Computed values

GdHoCu2O2Se2 (P4mm) by DFT-r2SCAN → total magnetic moment without the Ho 4f contribution 0.00 μB per formula unit